Computed values

We ran DFT (r2SCAN) on Cu2PdMg8 (space group Immm, No. 71) and found that its CIE 1976 lightness is 88, its colour parameter a* is -5, its colour coordinate b* is -2 and its C* is 5.
When Co2C (space group Pnnm) is calculated with DFT (r2SCAN), the CIE 1976 lightness is 76, the colour parameter a* is -1, the colour coordinate b* is 2 and the C* is 2.
When AlCrV2 (space group P4/mmm, No. 123) is calculated with DFT (r2SCAN), the CIE 1976 lightness is 80, the colour parameter a* is 1, the colour coordinate b* is 3 and the C* is 3.
When Cu4Y (space group I4/mmm, No. 139) is calculated with DFT (r2SCAN), the CIE 1976 lightness is 79, the colour parameter a* is 9, the colour coordinate b* is 12 and the C* is 15.